Computed values

GGA-PBEsol gives ordered Hf0.25Zr0.25Ti0.5O2 (space group Pm) a mean distance from Zr to its 5 nearest neighbours of 2.032 Å and a mean distance from Hf to its 5 nearest neighbours of 2.012 Å.